K4SiCN4 (space group C2/m) was studied in PBEsol+D3(BJ) (remark: doubtful: it includes the strain energy of another functional's geometry), where its formation enthalpy equals -0.51 eV atom⁻¹.